Computed values

At the DFT (r2SCAN) level, tetragonal Ti5B2Bi (space group I4/mcm) shows a nearest neighbours (B–B) of 1.96 Å, a nearest neighbours (Ti–B) of 2.34 Å and a nearest neighbours (Ti–Bi) of 2.83 Å.

At the DFT (r2SCAN) level, LaZrPt (space group P4/nmm) shows a nearest neighbours (Zr–Pt) of 2.72 Å and a nearest neighbours (La–Pt) of 2.94 Å.

According to DFT (r2SCAN), Ca2Rh2Zn (space group C2/c) has a nearest neighbours (Rh–Zn) of 2.51 Å and a nearest neighbours (Ca–Rh) of 2.96 Å.

At the r2SCAN+U+rVV10 level, tetragonal CuFeCl4 (space group P-42c) shows a nearest neighbours (Fe–Cl) of 2.23 Å and a nearest neighbours (Cu–Cl) of 2.28 Å.

According to DFT (r2SCAN), tetragonal ScTaRh2 (space group P4/mmm) has a nearest neighbours (Ta–Rh) of 2.76 Å and a nearest neighbours (Sc–Rh) of 2.79 Å.

According to DFT (r2SCAN), rhombohedral VFe2Ni (space group R-3m) has a nearest neighbours (Fe–Fe) of 2.49 Å and a nearest neighbours (V–Ni) of 2.52 Å.

At the DFT (r2SCAN) level, Sr2Ni2AsP (space group P-6m2) shows a nearest neighbours (Ni–As) of 2.30 Å, a nearest neighbours (Ni–P) of 2.30 Å and a nearest neighbours (Sr–Ni) of 3.18 Å.

At the DFT (r2SCAN) level, tetragonal Y2TiTaSi2 (space group P-4m2) shows a nearest neighbours (Ta–Si) of 2.70 Å, a nearest neighbours (Ti–Si) of 2.70 Å and a nearest neighbours (Y–Si) of 2.96 Å.

According to r2SCAN+U, orthorhombic CsCuScF6 (space group Imma) has a nearest neighbours (Cu–F) of 1.89 Å, a nearest neighbours (Sc–F) of 2.00 Å and a nearest neighbours (Cs–F) of 3.18 Å.

At the r2SCAN+U level, trigonal KNaPuBr6 (space group P-31c) shows a nearest neighbours (Pu–Br) of 2.77 Å, a nearest neighbours (Na–Br) of 2.96 Å and a nearest neighbours (K–Br) of 3.29 Å.

According to DFT (r2SCAN), Co5NiAl6 (space group Cmmm) has a nearest neighbours (Co–Al) of 2.44 Å and a nearest neighbours (Ni–Al) of 2.48 Å.

According to r2SCAN+rVV10, tetragonal Ba2Ag4GeBi3 (space group P-4m2) has a nearest neighbours (Ag–Bi) of 2.81 Å, a nearest neighbours (Ag–Ge) of 2.81 Å and a nearest neighbours (Ba–Bi) of 3.67 Å.

At the DFT (r2SCAN) level, K2TlNpO6 (space group Fm-3m) shows a nearest neighbours (Np–O) of 2.01 Å, a nearest neighbours (Tl–O) of 2.24 Å and a nearest neighbours (K–O) of 3.01 Å.

At the DFT (r2SCAN) level, orthorhombic Ca6PtAg5 (space group Cmmm) shows a nearest neighbours (Ca–Pt) of 3.05 Å and a nearest neighbours (Ca–Ag) of 3.10 Å.

According to DFT (r2SCAN), PbErCuSe3 (space group Pnma) has a nearest neighbours (Cu–Se) of 2.42 Å, a nearest neighbours (Er–Se) of 2.81 Å and a nearest neighbours (Pb–Se) of 3.14 Å.

According to r2SCAN+rVV10, monoclinic Ba2ZrS4 (space group P21/m) has a nearest neighbours (Zr–S) of 2.38 Å and a nearest neighbours (Ba–S) of 3.14 Å.

According to DFT (r2SCAN), tetragonal SrZn2Ge2 (space group I4/mmm) has a nearest neighbours (Zn–Zn) of 2.47 Å, a nearest neighbours (Zn–Ge) of 2.61 Å and a nearest neighbours (Sr–Zn) of 3.36 Å.

At the DFT (r2SCAN) level, monoclinic CrZn2 (space group C2/m) shows a nearest neighbours (Cr–Cr) of 2.64 Å, a nearest neighbours (Zn–Zn) of 2.67 Å and a nearest neighbours (Cr–Zn) of 2.68 Å.

According to DFT (r2SCAN), Ce2AcCuN4 (space group Cmcm) has a nearest neighbours (Cu–N) of 2.00 Å, a nearest neighbours (Ce–N) of 2.32 Å and a nearest neighbours (Ac–N) of 2.62 Å.

At the DFT (r2SCAN) level, tetragonal LaCuAl3 (space group I-4m2) shows a nearest neighbours (Al–Al) of 2.57 Å, a nearest neighbours (Cu–Al) of 2.57 Å and a nearest neighbours (La–Al) of 3.29 Å.

At the r2SCAN+rVV10 level, Tl2SeCl6 (space group Fm-3m) shows a nearest neighbours (Se–Cl) of 2.41 Å and a nearest neighbours (Tl–Cl) of 3.46 Å.

At the r2SCAN+U level, trigonal PbNiMo2O8 (space group P-3m1) shows a nearest neighbours (Mo–O) of 1.74 Å, a nearest neighbours (Ni–O) of 2.04 Å and a nearest neighbours (Pb–O) of 2.61 Å.

According to r2SCAN+rVV10, monoclinic CuPS3 (space group C2/m) has a nearest neighbours (P–S) of 2.03 Å and a nearest neighbours (Cu–S) of 2.48 Å.

At the DFT (r2SCAN) level, hexagonal MgAgIn (space group P-62m) shows a nearest neighbours (Mg–Ag) of 2.83 Å and a nearest neighbours (Ag–In) of 2.96 Å.